Simulation summary

m-zirconium dioxide, carbon-fluorine pair (C_O–F_O), charge 0, spin 1/2, on the O site with 4 Zr at a mean 2.21 Å and the O site with 3 Zr at a mean 2.09 Å, about C1 symmetry, nucleus: Zr with 6 O at 2.07 to 2.33 Å and 1 C at 2.20 Å, 2.2 Å from the atom with the most spin
functional: PBEsol on HSE06 geometries
remark: this charge is never the stable one; the sign means little, as η is near 1
C_Q(⁹¹Zr): -30.3 MHz